Formula	Case	Theory	Remark	Result
dissociation step *CH₃C(C)CCH₂ → *CH₃CC + *CH₂C on the (0001) facet of Ru	-	RPBE//rev-vdW-DF2	-	reaction barrier measured from the adsorbed reactant 0.90 eV
the reaction Rh(cyclo[CCHCHCHCH])* → Rh* + cyclo[CCHCHCHCH]* on Rh(211)	-	r2SCAN+rVV10//rev-vdW-DF2	the same calculation in rev-vdW-DF2 missed its lab check; the slab's lower magnetic state isn't used	reaction barrier measured from the adsorbed reactant 0.97 eV
splitting of surface-bound MoO₂NBr into surface-bound MoO₂N and one bromine adatom on the (001) face of beta-Mo₂N terminated by molybdenum and nitrogen	-	optB88-vdW//rev-vdW-DF2	the same calculation in rev-vdW-DF2 missed its lab check	reaction barrier measured from the adsorbed reactant 0.02 eV
the reaction NiCp(NO)* → Ni(Cp)* + NO* on Ni/Si-terminated NiSi(111)	-	RPBE//rev-vdW-DF2	-	reaction barrier measured from the adsorbed reactant 0.31 eV; Ea,app (from the gas-phase reactant) -1.02 eV
surface reaction AlClI_ads → AlCl_ads + I_ads on Al₃Sc(111), Al/Sc termination	-	RPBE//rev-vdW-DF2	-	reaction barrier measured from the adsorbed reactant 0.05 eV
surface reaction CHCHCHCHCCC_ads → CCHCHCHCCC_ads + H_ads on single-crystal Mo(110)	-	optB88-vdW//rev-vdW-DF2	the same calculation in rev-vdW-DF2 missed its lab check	reaction barrier measured from the adsorbed reactant 0.45 eV
reaction Ir(Me-amd)(CO)2* → Ir(Me-amd)(CO)* + CO* on Ir(111)	Me-amd: N,N'-dimethylacetamidinate	RPBE//rev-vdW-DF2	-	reaction barrier measured from the adsorbed reactant 0.82 eV; Ea,app (from the gas-phase reactant) -0.64 eV
dissociation step *CH₂NH → *CH₂ + *NH on the (111) facet of Ni	-	r2SCAN+rVV10//rev-vdW-DF2	the same calculation in rev-vdW-DF2 missed its lab check	reaction barrier measured from the adsorbed reactant 0.83 eV; Ea,app (from the gas-phase reactant) -0.79 eV
loss of one H atom from adsorbed HN(CH₃)₂ to the surface, forming N(CH₃)₂* and H*, on Si-terminated NbSi₂(101̄2)	-	rev-vdW-DF2	this method missed its lab check	reaction barrier measured from the adsorbed reactant 0.90 eV; Ea,app (from the gas-phase reactant) -0.27 eV
cleavage of adsorbed SiBrCl into adsorbed SiBr and one Cl adatom on the Si-terminated (021) face of TiSi₂ in the C49 structure (lattice constants ordered a < c < b)	-	RPBE//rev-vdW-DF2	-	reaction barrier measured from the adsorbed reactant 0.65 eV
reaction Al(Me-amd)* → Al* + Me-amd* on Al/Co-terminated CoAl(110)	Me-amd: N,N'-dimethylacetamidinate	rev-vdW-DF2	this method missed its lab check; a much lower path may exist; DFT didn't follow the whole path	reaction barrier measured from the adsorbed reactant 1.38 eV
dissociation step *COOH → *CO + *OH on the (0001) facet of Co	-	rev-vdW-DF2	this method missed its lab check; the saddle is mainly another motion than the bond's breaking	reaction barrier measured from the adsorbed reactant 0.37 eV
surface reaction MoO(ads) → Mo(ads) + O(ads) on hexagonal MoSi₂(101̄1) with Si termination	-	r2SCAN+rVV10//rev-vdW-DF2	the same calculation in rev-vdW-DF2 missed its lab check; the saddle has no imaginary mode on a rigid slab; the barrier may be far too high, as the path may not begin at the reactant's lowest pose	reaction barrier measured from the adsorbed reactant 0.95 eV
the reaction BC* → B* + C* on Si-terminated PtSi(011) (axes b < a < c)	-	r2SCAN+rVV10//rev-vdW-DF2	the same calculation in rev-vdW-DF2 missed its lab check; the surface itself rearranges; a much lower path may exist	reaction barrier measured from the adsorbed reactant 2.48 eV
CH₃C(CH₂)(CH₃)NH₂* → CH₃C(CH₂)CH₃* + NH₂* on N/Ti-terminated TiN(100)	-	r2SCAN+rVV10//rev-vdW-DF2	the same calculation in rev-vdW-DF2 missed its lab check	reaction barrier measured from the adsorbed reactant 0.94 eV
the reaction SiH3N(CH3)2* → SiH2N(CH3)2* + H* on Si-terminated HfSi(210) (axes b < c < a)	-	rev-vdW-DF2	this method missed its lab check	reaction barrier measured from the adsorbed reactant 0.10 eV; Ea,app (from the gas-phase reactant) -1.69 eV
reaction Al(CH3CH(CH2)CH3)2* → Al(CH3CH(CH2)CH3)* + CH3CH(CH2)CH3* on Al-terminated θ-CuAl2(001)	-	RPBE//rev-vdW-DF2	-	reaction barrier measured from the adsorbed reactant 0.18 eV
BBB(ads) → B2(ads) + B(ads) on Ni-terminated δ-Ni₂Si(100) (axes b < a < c)	-	optB88-vdW//rev-vdW-DF2	the same calculation in rev-vdW-DF2 missed its lab check; the saddle has no imaginary mode on a rigid slab; the surface itself rearranges	reaction barrier measured from the adsorbed reactant 0.79 eV
surface reaction CH₃O_ads → CH₃_ads + O_ads on IrAl(110), Al/Ir termination	-	rev-vdW-DF2	this method missed its lab check	reaction barrier measured from the adsorbed reactant 1.52 eV
carbon-depositing step CNH* → NH* + C* on mixed aluminum/nickel-terminated NiAl(110)	-	RPBE//rev-vdW-DF2	-	reaction barrier measured from the adsorbed reactant 1.07 eV
the reaction AlH(N(CH3)2)* → AlH* + N(CH3)2* on Al-terminated Al3Ta(110)	-	rev-vdW-DF2	this method missed its lab check	reaction barrier measured from the adsorbed reactant 0.98 eV
reaction Ir(C2H4)(Cp)* → Ir(C2H4)* + (Cp)* on Si-terminated IrSi(011) (axes b < a < c)	-	r2SCAN+rVV10//rev-vdW-DF2	the same calculation in rev-vdW-DF2 missed its lab check	reaction barrier measured from the adsorbed reactant 0.56 eV